Within r2SCAN+rVV10 on r2SCAN geometries, the recoil ejection of Br from the surface of Si(100)-(2×1), with one H on each dimer atom, then modified (H replaced by Br: 1.7 per nm²) (kick along the outward normal to the Br atom, which has 1 Br-Si bond to the surface and is outermost, 1.18 nm² cell at 0 K) (remark: the same calculation in r2SCAN missed its lab check on differences between elements' cohesive energies) is found to have a single-point removal energy of neutral Br with no geometry optimization of 3.78 eV.